| Formula | Case | Functional | Remark | ⁶⁷Zn quadrupolar coupling constant C_Q [MHz] | Asymmetry ηQ of the quadrupole coupling tensor |
|---|---|---|---|---|---|
| amorphous InGaZnO4 of low density (5.24 g/cm³) | Zn atom (bonded to 4 O; 3.60 Å from the defect) at interstitial H (charge +1; as a hydroxyl; nearest metals Zn at 2.4 Å, In at 2.5 Å, In at 2.7 Å, In at 2.7 Å and Zn at 3.6 Å) | r2SCAN | such values missed their lab check; a learned potential made the glass | -22.1 | 0.38 |